Crystal	Symmetry	Method	Result	measured
NaSrHg2	Fm-3m, #225	PBEsol	crystallographic density D_x 7.74 g cm⁻³; density of states at the Fermi level 0.84 per eV per atom	-
HfTaRu2	Fm-3m, #225	r²SCAN	crystallographic density D_x 14.37 g cm⁻³; cohesive energy per atom 7.32 eV atom⁻¹; density of states at the Fermi level 0.762 per eV per atom	-
Ba2RhO4	I4/mmm	PBEsol	crystallographic density D_x 7.07 g cm⁻³; density of states at the Fermi level 0.60 per eV per atom	-
Li2MoF5	C2/m, #12	r²SCAN	crystallographic density D_x 3.47 g cm⁻³; formation energy with respect to competing phases 39 meV/atom; cohesive energy per atom 4.49 eV atom⁻¹	-
TaNbO5	Cm, #8	r2SCAN+D4	crystallographic density D_x 6.06 g cm⁻³; formation energy with respect to competing phases 22 meV/atom	-
AlCH	P4/nmm	rev-vdW-DF2	crystallographic density D_x 2.02 g cm⁻³; formation energy with respect to competing phases 150 meV/atom	-
CsSbS2	C2/c, #15	r²SCAN	crystallographic density D_x 3.56 g cm⁻³; formation energy with respect to competing phases 10 meV/atom; cohesive energy per atom 3.16 eV atom⁻¹	-
TaRe	Pm-3m	r²SCAN	crystallographic density D_x 18.84 g cm⁻³; cohesive energy per atom 8.26 eV atom⁻¹; density of states at the Fermi level 0.207 per eV per atom	-
K2BiH	Cmcm	r²SCAN	crystallographic density D_x 3.09 g cm⁻³; formation energy with respect to competing phases 27 meV/atom	-
Ba2IrPtBr	P-6m2	r2SCAN+rVV10	crystallographic density D_x 8.14 g cm⁻³; cohesive energy per atom 5.13 eV atom⁻¹; density of states at the Fermi level 0.336 per eV per atom	-
SnI2	P42/mmc, #131	r2SCAN+rVV10	crystallographic density D_x 4.90 g cm⁻³; formation energy with respect to competing phases 32 meV/atom; cohesive energy per atom 2.62 eV atom⁻¹	SnI2 (C2/m): density 5.21 g/cm³ (288 to 298 K), cohesive energy 168 kcal/mol, or 2.43 eV per atom (298 K)
CsKSnClF3	Pnma	r2SCAN+rVV10	crystallographic density D_x 4.06 g cm⁻³; cohesive energy per atom 3.90 eV atom⁻¹	-